crystal & system & theory & remark & removal energy at the easiest site found, with any ligands taken from the surface [eV] \\
\hline
initially bare Si(111), with adatoms and rest atoms (2×2), after adsorbing 10.4 F per nm² & removal of one surface atom as SiF2(g), 1.53 nm² cell & r2SCAN+rVV10 & not checked against measurements; a rebuilt layer, which a real surface needn't reach; an upper bound & 2.39 \\
4H-SiC(000-1) terminated by one H per top-layer C atom, after adsorption of 12.2 O nm⁻² & removal of one surface atom as Si(g), 0.98 nm² surface cell & HSE06//r2SCAN+rVV10 & not checked against measurements; a rebuilt layer, which a real surface needn't reach; an upper bound; on the hexagonally stacked one of this polytype's two terraces & 12.86 \\
Ge(110), H-capped at every top Ge atom, with Cl in place of 4.4 H per nm² & removal of one surface atom as GeCl4(g), 1.36 nm² surface cell & HSE06//r2SCAN+rVV10 & not checked against measurements; an upper bound & 4.77 \\